Simulation summary

## MnF3 (space group P312, #149)
r2SCAN+U results
remark: the magnetic order is undecided
magnetization M: 1.0 μ_B/atom

## Li2NiGe (space group F-43m, #216)
r2SCAN meta-GGA results
magnetization M: 0.0 μ_B/atom